PbRh$_4$Gd in F-43m by DFT (r2SCAN) -> density ρ 12.27 g/cm3, energy relative to the most stable decomposition products 22 meV/atom, cohesive energy 5.17 eV per atom, D(E$_F$) 0.87 per eV per atom
Fe$_2$O$_3$ (ferric oxide) in I-4m2 by DFT (PBE) -> density ρ 3.82 g/cm3, energy relative to the most stable decomposition products 137 meV/atom, cohesive energy 4.98 eV per atom [observed: Fe2O3 (R-3c): density = 5.25 g/cm³ (288 to 293 K); Fe2O3 (rhombohedral, R-3c): cohesive energy = 4.97 eV per atom (atomization enthalpy at 298 K, thermochemical cycle)]
AlCu$_3$Ti$_2$ in P6$_3$/mmc, NM calculation by DFT (r2SCAN) -> density ρ 6.28 g/cm3, cohesive energy 4.31 eV per atom, D(E$_F$) 1.12 per eV per atom
TlLiGe$_2$O$_6$ in P-31c by DFT (r2SCAN) -> density ρ 7.30 g/cm3, energy relative to the most stable decomposition products 22 meV/atom, cohesive energy 4.48 eV per atom
CeRbS$_2$ in R-3m by DFT (r2SCAN) -> density ρ 3.99 g/cm3, energy relative to the most stable decomposition products -161 meV/atom, cohesive energy 4.79 eV per atom
Pd$_7$As$_2$Te$_2$ in Imm2 by DFT (r2SCAN) -> density ρ 9.86 g/cm3, cohesive energy 3.81 eV per atom, D(E$_F$) 0.45 per eV per atom
YCa$_2$N$_2$ in P-3m1 by DFT (r2SCAN) -> density ρ 3.21 g/cm3, energy relative to the most stable decomposition products 143 meV/atom, cohesive energy 4.75 eV per atom, D(E$_F$) 0.23 per eV per atom
MnNa$_2$S$_2$ in Ibam by DFT (PBE) -> density ρ 2.60 g/cm3, cohesive energy 3.42 eV per atom
Ba2NdZn6 in Imma by DFT (r2SCAN) -> density ρ 6.20 g/cm3, energy relative to the most stable decomposition products 46 meV/atom, D(E$_F$) 0.63 per eV per atom
Nb$_3$S$_5$ in P1 by DFT (PBE) -> density ρ 4.93 g/cm3, energy relative to the most stable decomposition products 5 meV/atom, cohesive energy 5.69 eV per atom, D(E$_F$) 0.06 per eV per atom
Tl$_2$HfCl$_6$ (thallium hafnium chloride) in P2$_1$/c by r2SCAN+rVV10 -> density ρ 5.45 g/cm3, energy relative to the most stable decomposition products -92 meV/atom, cohesive energy 3.98 eV per atom [observed: Tl2HfCl6 (Fm-3m): density = 5.25 g/cm³]
ZnB2C8N8 in #164 by r2SCAN+rVV10 -> density ρ 1.73 g/cm3, energy relative to the most stable decomposition products 556 meV/atom, cohesive energy 5.80 eV per atom
1T-MnO2 in P-3m1 by r2SCAN+rVV10 -> density ρ 4.64 g/cm3, energy relative to the most stable decomposition products 91 meV/atom, cohesive energy 5.04 eV per atom [observed: MnO2 (phase not stated): cohesive energy = 1299.1 kJ/mol (enthalpy of atomisation at 298 K); MnO2 (rutile, P42/mnm): density = 5.026 g/cm³]
CrSbSe3 in Pnma by r2SCAN+rVV10 -> density ρ 5.81 g/cm3, cohesive energy 3.52 eV per atom
VFeCu$_2$O$_4$ in P2$_1$/m by DFT (r2SCAN) -> density ρ 5.56 g/cm3, energy relative to the most stable decomposition products 82 meV/atom, cohesive energy 5.10 eV per atom
Zn$_2$Mg$_2$RbAs$_3$ in R-3m by DFT (r2SCAN) -> density ρ 4.21 g/cm3, energy relative to the most stable decomposition products -27 meV/atom, cohesive energy 2.60 eV per atom